{"formula": "(101̄1)-oriented hexagonal FeGe surface", "sg": "P6/mmm, no. 191", "case": "terminated by half a plane of Fe, with Ge beneath", "xc": "DFT (r2SCAN)", "out-of-plane displacement of outer iron atoms (positive away from the slab centre) [Å]": -0.18}
{"formula": "NH4In(HPO3)2", "sg": "P63mc", "case": "(10-10) surface, ending in O over HP (out of NH2InP), 2 O, 2 H, NHIn (out of NH2InP), O, 2 O, H and H2P2", "xc": "r2SCAN+rVV10", "out-of-plane displacement of outer oxygen atoms (positive away from the slab centre) [Å]": -1.13}
{"formula": "(0 1 0)-oriented β-ZrSi surface", "sg": "Cmcm, no. 63", "case": "Zr-terminated, with Si beneath", "xc": "DFT (r2SCAN)", "out-of-plane displacement of outer zirconium atoms (positive away from the slab centre) [Å]": -0.18}
{"formula": "(0 1 0)-oriented monoclinic Ba₃As₁₄ surface", "sg": "P2₁/c, no. 14", "case": "terminated by half a plane of BaAs₂, with As, As, As, Ba, As, 2 As, 2 As, As, Ba, As, As, As and BaAs₂ beneath", "xc": "r2SCAN+rVV10", "out-of-plane displacement of outer barium atoms (positive away from the slab centre) [Å]": -0.29, "out-of-plane displacement of outer arsenic atoms (positive away from the slab centre) [Å]": -0.04}
{"formula": "(1 0 0)-oriented cubic double perovskite WZnBa₂O₆ surface", "case": "terminated by half a plane of Ba, with O beneath", "xc": "DFT (r2SCAN)", "out-of-plane displacement of outer barium atoms (positive away from the slab centre) [Å]": -0.24}
{"formula": "anti-Ruddlesden-Popper Ca4Sb2O", "sg": "I4/mmm", "case": "(001) surface, ending in Ca over Sb", "xc": "r2SCAN+rVV10", "out-of-plane displacement of outer calcium atoms (positive away from the slab centre) [Å]": -0.10}
{"formula": "(1 1 2)-oriented scheelite NbLuO₄ surface", "case": "O-terminated, with 2 O beneath", "xc": "DFT (r2SCAN)", "out-of-plane displacement of outer oxygen atoms (positive away from the slab centre) [Å]": -0.07}
{"formula": "(1 1 6)-oriented tetragonal Sn₂Pd surface", "sg": "I4₁/acd, no. 142", "case": "Sn-terminated, with 2 Sn beneath", "xc": "DFT (r2SCAN)", "out-of-plane displacement of outer tin atoms (positive away from the slab centre) [Å]": 0.06}
{"formula": "(101̄0)-oriented hexagonal SnCuNd₃S₇ surface", "sg": "P6₃, no. 173", "case": "S-terminated, with S and Nd beneath", "xc": "DFT (r2SCAN)", "out-of-plane displacement of outer sulfur atoms (positive away from the slab centre) [Å]": -0.14}
{"formula": "(0 0 1)-oriented tetragonal FeSi₂ surface", "case": "Si-terminated, with Fe beneath", "xc": "DFT (r2SCAN)", "out-of-plane displacement of outer silicon atoms (positive away from the slab centre) [Å]": 0.15}
{"formula": "(1 0 1̄)-oriented monoclinic Ta₂Se₃ surface", "sg": "P2₁/m, no. 11", "case": "Se-terminated, with Se and Se beneath", "xc": "DFT (r2SCAN)", "out-of-plane displacement of outer selenium atoms (positive away from the slab centre) [Å]": -0.06}
{"formula": "(0 1 0)-oriented orthorhombic FeSr₄SbO₈ surface", "sg": "Cmmm, no. 65", "case": "terminated by 2 O, with 2 Sr beneath", "xc": "r2SCAN+U", "out-of-plane displacement of outer oxygen atoms (positive away from the slab centre) [Å]": -0.01}
{"formula": "InTe2Se", "sg": "P21/m", "case": "(10-1) surface, ending in TeSe over Te", "xc": "r2SCAN+rVV10", "out-of-plane displacement of outer selenium atoms (positive away from the slab centre) [Å]": -0.03, "out-of-plane displacement of outer tellurium atoms (positive away from the slab centre) [Å]": 0.09}
{"formula": "layered LiRhO2", "sg": "R-3m", "case": "(10-17) surface, ending in half a plane of Li over O", "xc": "DFT (r2SCAN)", "out-of-plane displacement of outer lithium atoms (positive away from the slab centre) [Å]": -0.21}
{"formula": "(0 0 1)-oriented epsilon-SnCu₃ surface", "sg": "Pmmn, no. 59", "case": "Sn-terminated, with Cu beneath", "xc": "DFT (r2SCAN)", "out-of-plane displacement of outer tin atoms (positive away from the slab centre) [Å]": 0.10}
{"formula": "(1 0 0)-oriented wurtzite-derived Mg₂SbN₃ surface", "sg": "Cmc2₁, no. 36", "case": "Mg-terminated, with N beneath", "xc": "DFT (r2SCAN)", "out-of-plane displacement of outer magnesium atoms (positive away from the slab centre) [Å]": -0.16}